Simulation summary

We ran DFT (LDA) on a neutral Cu interstitial in Al3 B2 Ga1 P6 [C2, no. 5] (36-atom cell) and found that its calculated widest band gap in the vicinity of the Fermi level is 0.558 eV and its calculated energy gap between occupied and unoccupied states is 0.000 eV.